Simulation summary

## CdGe2ZnO4 (#6)
DFT-r2SCAN results
volume per atom: 14.4 Å³ per atom

## Ti5Cr (#2)
DFT-PBEsol results
lowest ω_opt(Γ) (< 0 if imaginary): 91.23 1/cm